DFT-r2SCAN run on Ag3In2Sn2 (C2/m) finished: average Bader volume of Ag = 21.1 Å^3, average Bader volume of In = 23.3 Å^3, average Bader volume of Sn = 26.3 Å^3
r2SCAN+rVV10 run on C12H14AgN3O3S (Pc) finished: hole DOS mass m_dh = 7.2 m_0, N_v at 300 K = 4.9e+20 per cm³, energy separation between the two highest valence bands = 0.03 eV